Computed values

We ran ωB97M-V//ωB97X-D3(BJ) on the gas-phase dissociation Ge(O)H2 → GeH2 + O (remark: not checked against measurements) and found that its bond dissociation energy at 0 K is 4.40 eV.
We ran B2GP-PLYP-D3(BJ)//ωB97X-D3(BJ) on the gas-phase dissociation WHCl5 → WCl5 + H (remark: not checked against measurements) and found that its bond dissociation energy at 0 K is 1.33 eV.
We ran PBE0-D3(BJ)//ωB97X-D3(BJ) on the gas-phase dissociation W(NtBu)(NMe2)2 → W(NtBu)(NMe2) + NMe2 (remark: not checked against measurements; a ground state's spin is unsure) and found that its bond dissociation energy at 0 K is 3.86 eV.
We ran PBE0-D3(BJ)//ωB97X-D3(BJ) on the splitting of CrCl(g) into atomic chromium and atomic chlorine (remark: not checked against measurements) and found that its bond dissociation energy at 0 K is 3.76 eV.